Simulation summary

Within HSE06 at r²SCAN's lattice, substitutional O neighboring substitutional N (O$_{\mathrm{C}}$–N$_{\mathrm{C}}$) in carbon (Fd$\bar{3}$m) (charge 0, Cs symmetry) is found to have an interatomic distance d_O–C from the defect O, averaged over 2 adjacent C atoms of 1.395 angstrom and an interatomic distance d_N–C from the defect N, averaged over 3 adjacent C atoms of 1.448 angstrom.